DFT results

3C-SiC(001)-2×1 with the rest of the surface covered by H, reaction NH3(g) → NH2* + H* (dissociative adsorption) at the two atoms of one dimer (bare Si and bare Si), 1.52 nm² cell / r2SCAN+rVV10 (remark: not checked against measurements) / pre-reaction adsorption energy, negative when bound -1.79 eV / product energy referenced to the separated reactants -3.50 eV
α-cristobalite SiO2(101) with 4.9 single silanols per nm², reaction Sn-O-H* + SiMe3(NMe2) → Sn-O-SiMe3* + HNMe2 (next cycle's ligand exchange; following O-H* + SnCl4 → O-SnCl3* + HCl and then O-SnCl3* + H2O → O-SnCl2(OH)* + HCl and then O-SnCl2(OH)* + H2O → O-SnCl(OH)2* + HCl and then O-SnCl(OH)2* + H2O → O-Sn(OH)3* + HCl; the grafted Sn is bonded to one O and one OH of the surface), 1.63 nm² cell / rev-vdW-DF2//r2SCAN+rVV10 (remark: not checked against measurements; includes a rearrangement of the surface; other bonds change too; the reference surface relaxed to a lower form; the starting fragment isn't quite the equation's) / reactant Ead (negative for exothermic adsorption) -0.45 eV
Ge(100)-(2×1) with one SH and one H on each dimer, all SH on the same side of the dimer row, etch step (*Ge)2(*GeH)Ge(SH) + H2O(g) → (*Ge)2Ge(OH)(SH) + *GeH2 (H2O breaking the Ge-Ge dimer bond), at a site where one Ge atom starts bonded to S at 2.26, Ge at 2.45, Ge at 2.46, Ge at 2.50 Å, 1.28 nm² cell / ωB97M-V//r2SCAN+rVV10 (remark: not checked against measurements) / binding energy of the reactant on the surface before reaction (negative if bound) -0.36 eV / energy of reaction, separated reactants to product -0.15 eV
F-terminated α-Al2O3(0001) (10.2 F/nm²), ligand transfer F* + Ga(NMe2)3 → NMe2* + GaF(NMe2)2, which hands NMe2 to a top Al atom (originally bonded to 2 O and 2 F), 1.37 nm² cell / RPBE//r2SCAN+rVV10 (remark: not checked against measurements; the starting site has a lower form) / binding energy of the reactant on the surface before reaction (negative if bound) -0.13 eV / reaction energy ΔE = E(separated products) − E(separated reactants) 0.17 eV / ΔE_rxn (separated reactants → adsorbed products, before desorption) -0.21 eV / ΔE_des of the gaseous product 0.38 eV
adsorbate-free wurtzite-type ZnO(10-10), etch step CF3I(g) → CF3 (on 1 O) + I (on 2 Zn) (CF3I breaking its C-I bond), 1.34 nm² cell / rev-vdW-DF2//r2SCAN+rVV10 (remark: not checked against measurements) / initial-state adsorption energy Ead (negative for binding) -0.84 eV / relative energy of the product (separated reactants = 0) -2.68 eV
H/InN(000-1), reaction AlCH3(g) + H* → AlH(CH3)* (insertion in a surface bond) at a surface N atom, H on three top atoms in four, 1.30 nm² cell / r2SCAN+rVV10 (remark: not checked against measurements) / pre-reaction adsorption energy, negative when bound -2.81 eV / product energy referenced to the separated reactants -2.95 eV
otherwise H-terminated Si(001)-(2×1) with rebonded SB steps, reaction In(CH3)3(g) → In(CH3)2* + CH3* (dissociative adsorption) at two neighbouring rebonded atoms at a step's foot (bare Si and bare Si), 4.73 nm² cell / r2SCAN+rVV10 (remark: not checked against measurements) / pre-reaction adsorption energy, negative when bound -0.81 eV / product energy referenced to the separated reactants -3.29 eV
am-HfO2 with 6.7 F per nm² of surface, ligand transfer F* + B(CH3)3 → CH3* + BF(CH3)2, which hands CH3 to a top Hf atom (originally bonded to 5 F and 1 O), 1.19 nm² cell / HSE06-D3(BJ)//r2SCAN+rVV10 (remark: not checked against measurements; one patch of a glass that a learned potential made; the surface is metastable, as it has a lower form) / binding energy of the reactant on the surface before reaction (negative if bound) -0.69 eV / reaction energy ΔE = E(separated products) − E(separated reactants) 0.65 eV / ΔE_rxn (separated reactants → adsorbed products, before desorption) 0.20 eV / ΔE_des of the gaseous product 0.45 eV
bare W(110), reaction SiH3(NiPr2) → SiH3* + NiPr2* (dissociative adsorption), 1.13 nm² cell / r2SCAN+rVV10 (remark: not checked against measurements) / pre-reaction adsorption energy, negative when bound -3.67 eV / product energy referenced to the separated reactants -3.36 eV / ΔE_rxn from the separated reactants to the product, at the most favourable site found -4.12 eV
bare AlAs(001)-c(4×4)β, reaction SiH4(g) → SiH3* + H* (dissociative adsorption) at the two atoms of one dimer (bare As and bare As), the dimer is the middle one of its block, 1.28 nm² cell / RPBE//r2SCAN+rVV10 (remark: not checked against measurements) / reactant Ead (negative for exothermic adsorption) 0.16 eV
(110) surface of MgF2, ligand transfer F* + HBr → Br* + HF, which hands Br to a top Mg atom (originally bonded to 5 F), 1.58 nm² cell / RPBE//r2SCAN+rVV10 (remark: not checked against measurements) / binding energy of the reactant on the surface before reaction (negative if bound) -0.24 eV
β-Si3N4(0001) (NH2: 6.0/nm², NH: 6.0/nm²), reaction B-N-H* + BCl3 → B-N-BCl2* + HCl (next cycle's ligand exchange; following N-H* + BCl3 → N-BCl2* + HCl and then N-BCl2* + NH3 → N-BCl(NH2)* + HCl and then N-BCl(NH2)* + NH3 → N-B(NH2)2* + HCl; the grafted B is bonded to one NH of the surface), 1.50 nm² cell / rev-vdW-DF2//r2SCAN+rVV10 (remark: not checked against measurements) / reactant Ead (negative for exothermic adsorption) -1.50 eV / reaction energy after byproduct desorption, relative to the separated reactants -0.66 eV / energy of the adsorbed products relative to the separated reactants, prior to desorption -1.43 eV / volatile by-product desorption energy 0.77 eV
bare rutile GeO2(110), etch step CF3I(g) → CF3 (on 1 O) + I (on 1 Ge) (CF3I breaking its C-I bond), 1.07 nm² cell / r2SCAN+rVV10 (remark: not checked against measurements; sensitive to the slab's thickness) / initial-state adsorption energy Ead (negative for binding) -0.77 eV / relative energy of the product (separated reactants = 0) -1.90 eV
a-Si2N2O (1.7 NH2 nm⁻², 3.4 OH nm⁻², 3.4 NH nm⁻²), etch step (*N)(*O)2SiF + HCl(g) → (*O)2SiClF···*NH (HCl adding across the Si-N back bond), at the Si that starts bonded to F at 1.59, O at 1.62, O at 1.62 and N at 1.70 Å, 1.18 nm² cell / rev-vdW-DF2//r2SCAN+rVV10 (remark: not checked against measurements; a proton is already shared or passed in the adsorbed state; one patch of a glass that a learned potential made; one site of one small amorphous model; the surface is metastable, as it has a lower form) / initial-state adsorption energy Ead (negative for binding) -0.70 eV
hydroxylated rutile SnO2(110) with 4.7 on-top OH and 4.7 bridging OH per square nanometre, reaction O-Ga(NMe2)2* + H2O → O-Ga(NMe2)(OH)* + HNMe2 (co-reactant's ligand exchange; following O-H* + Ga(NMe2)3 → O-Ga(NMe2)2* + HNMe2; the grafted Ga is bonded to one O and one OH of the surface), 1.29 nm² cell / HSE06-D3(BJ)//r2SCAN+rVV10 (remark: not checked against measurements; a structure isn't fully relaxed; charge probably enters the slab's conduction band, so it's sensitive to the k-mesh and method; other bonds change too; sensitive to the slab's thickness; the reference surface relaxed to a lower form; the starting surface has a lower form; the surface rearranged as it relaxed) / pre-reaction adsorption energy, negative when bound -0.25 eV
clean Pt(111), etch step XeF2(g) → F (on 1 Pt) + XeF (on 1 Pt) (XeF2 breaking its Xe-F bond), 1.07 nm² cell / rev-vdW-DF2//r2SCAN+rVV10 (remark: not checked against measurements; its electronic state is in doubt) / binding energy of the reactant on the surface before reaction (negative if bound) -0.34 eV / energy of reaction, separated reactants to product -1.11 eV